Within transition-state theory on HSE06-D3(BJ)//r2SCAN+rVV10, the reaction HfCl4 → HfCl3* + Cl* at a full inhibitor layer of phenylphosphonic acid (bound by PhPO3H2 + OH* → PC6H5O3* + H* + H2O; 3.3 per nm²), less one molecule per cell, on amorphous HfO2 surface with an OH density of 6.7 nm⁻² (1.19 nm² supercell, gas pressure 10 Pa) (remark: not checked against measurements; one patch of a glass that a learned potential made; with estimated vibrations) is found to have a log10 of the rate constant from the adsorbed state in s⁻¹ at 250 °C of 3.6.
Within transition-state theory on HSE06-D3(BJ)//r2SCAN+rVV10, MoOCl4 adsorbed on Cl-terminated α-cristobalite SiO2(101) (4.9 Cl/nm²) (1.63 nm² supercell, gas pressure 10 Pa) (remark: not checked against measurements) is found to have a lg θeq for molecular adsorption at 250 °C, with no reactions considered of -7.9.
Within r2SCAN+rVV10, bis(acetylacetonato)dioxomolybdenum adsorbed on a full inhibitor layer of butanethiol (bound by BuSH → C4H9S* + ½ H2; 6.1 per nm²) on bare W(110) slab (surface cell area 1.48 nm²) is found to have a d(O_mol···H_inh), shortest of 2.37 angstrom, a precursor Mo height relative to the top of the undisturbed layer (highest heavy atom) of 2.9 angstrom and a q_Bader of the adsorbed molecule of -0.24 e.
MoCl5 adsorbed on a full inhibitor layer of 1,3-diisopropylimidazol-2-ylidene (bound by IiPr → C9H15N2* + ½ H2; 1.7 per nm²) on TiN (100), bare (surface cell area 1.78 nm²) was studied in r2SCAN+rVV10 (remark: its electronic state is in doubt), where its d_min(Cl_molecule–Ti_surface) equals 2.53 angstrom, its precursor Mo height relative to the top of the undisturbed layer (highest heavy atom) equals -0.4 angstrom and its q_Bader of the adsorbed molecule equals -1.59 e.
The reaction Hf(MeCp)2Me2 → C14H19Hf* + H* (by C-H scission; Hf(MeCp)2Me2 = dimethylbis(methylcyclopentadienyl)hafnium) at a full inhibitor layer of (dimethylamino)trimethylsilane (bound by SiMe3(NMe2) → SiC5H14N* + ½ H2; 1.9 per nm²) on bare Ru(0001) (1.57 nm² cell) was studied in optB88-vdW//r2SCAN+rVV10 (remark: not checked against measurements; the inhibitors move aside, over an unknown barrier), where its transition-state level, with the zero of energy at the separated reactants equals 0.68 eV, its activation barrier relative to the adsorbed state equals 1.59 eV, its ETS(inhibited) − ETS(uninhibited), each at its best site equals 2.34 eV and its reaction energy with the products still adsorbed, referenced to the separated reactants equals 0.09 eV.
The reaction [C2H3O2]* + HfCp2Me2 → Me* + [C2H3O2]Hf(C5H5)2Me* (HfCp2Me2 = bis(cyclopentadienyl)dimethylhafnium) at a full inhibitor layer of acetic acid (bound by AcOH → C2H3O2* + ½ H2; 6.7 per nm²), less one molecule per cell, on bare Cu(111) slab (1.48 nm² supercell, gas pressure 10 Pa) was studied in transition-state theory on optB88-vdW//r2SCAN+rVV10 (remark: not checked against measurements; from a constrained structure, not a true saddle; with estimated vibrations), where its Arrhenius activation energy Ea with the adsorbed state as initial state, T = 250 °C equals 0.67 eV, its log10 of the rate constant from the adsorbed state in s⁻¹ at 250 °C equals 5.6, its log10(k_rev/s⁻¹) at 250 °C equals -1.3 and its log10 of forward reaction events per site per second at 250 °C, disregarding the reverse reaction equals -2.1.
Within transition-state theory on r2SCAN+rVV10, the reaction [C4H9O3P]H* + HfCl4 → [C4H9O3P]HfCl3* + HCl at a full inhibitor layer of butylphosphonic acid (bound by BuPO3H2 + OH* → PC4H10O3* + H2O; 1.4 per nm²), less one molecule per cell, on amorphous WO3 with 4.1 OH per nm² (a model of tungsten's native oxide) (1.46 nm² cell, gas at 10 Pa) (remark: not checked against measurements; one patch of a glass that a learned potential made; with estimated vibrations) is found to have a log10 of the desorption rate constant of the gaseous product in s⁻¹ at 250 °C of 12.8 and a log10 of the reactive sticking probability at 250 °C of 0.0.
The reaction MoCl5 → MoCl4* + Cl* at a full inhibitor layer of 3-hexyne (bound by hexyne + H* → C6H11*; 2.8 per nm²), less one molecule per cell, on wurtzite CoO(0001) with 5.7 bridging OH per nm² (a model of cobalt's native oxide) (1.40 nm² cell) was studied in optB88-vdW//r2SCAN+rVV10 (remark: not checked against measurements; this method nearly closes the oxide's gap), where its transition-state level, with the zero of energy at the separated reactants equals -2.78 eV, its activation barrier relative to the adsorbed state equals 0.03 eV and its ETS(inhibited) − ETS(uninhibited), each at its best site equals 1.18 eV.